Crystal, Symmetry, System, Method, Remark, Isotropic hyperfine coupling constant of ¹⁷⁷Hf [MHz], Axial part (A∥ − A_iso)/2 of the ¹⁷⁷Hf hyperfine tensor [MHz]
hafnium oxide, "Pca21, no. 29", "defect pair of a La dopant on a Hf site and a C dopant on an O site, charge 0, spin 1/2, on the O site with 4 Hf at a mean 2.18 Å, about C1 symmetry, nucleus: Hf with 6 O at 2.05 to 2.17 Å and 1 C at 2.57 Å, 2.57 Å from the atom with the most spin", r2SCAN on HSE06 geometries, the electron may be partly the host's own; the isotropic part lacks core polarization, 51.5, 7.61